Simulation summary

Formula  Method  Elastic modulus (E) [GPa]
Cu3Au-type Ir3Sc  r2SCAN  318